DFT results

At the HSE06@PBE level, V$_\text{S}$[0] (next to 3 Mg and 1 Zn) in MgZn$_{3}$S$_{2}$Se$_{2}$ (space group P3m1) (32-atom supercell) shows a computed widest band gap in the vicinity of the Fermi level of 2.261 eV and a computed energy gap between occupied and unoccupied states of 2.261 eV. At the PBEsol level, a nanosheet of MgCdCl4 shows a conduction band minimum below the vacuum level of 3.64 eV. At the r2SCAN level, a neutral Ni-on-Zn antisite in Ni2ZnGe (space group Fm-3m) (32-atom cell, from the pure elements) shows an energy of formation of 0.04 eV. According to LDA, Mo3SnTe8 (space group Pm) (remark: doubtful: it includes the strain energy of another functional's geometry) has a formation energy per atom of -0.08 eV/atom. According to HSE06@PBE, alpha-quartz GeO2 (space group P3221) has a computed bandgap energy of 5.37 eV. When it is measured, the band gap is 6.6 eV (hexagonal, quartz type). At the r2SCAN level, In substituting for Pd in Pt2Pd2GeSn (space group Pmmm) (25% In) shows a unit-cell edge length a of 3.789 angstrom, a b-axis lattice constant of 4.109 angstrom, a c-axis lattice parameter of 7.127 angstrom, a mean dopant-site bond length (CN = 9) of 2.916 angstrom and a volumetric strain based on volume per atom of 3.116 %. At the PBE level, IrCuAl$_{4}$ (space group I422) shows a bulk modulus B$_{0}$ of 128 GPa. According to PBEsol, the (0001) phenacite-type germanium nitride surface (d$_{slab}$ = 7.7 Å) has a surface energy σ of 2.16 J/m².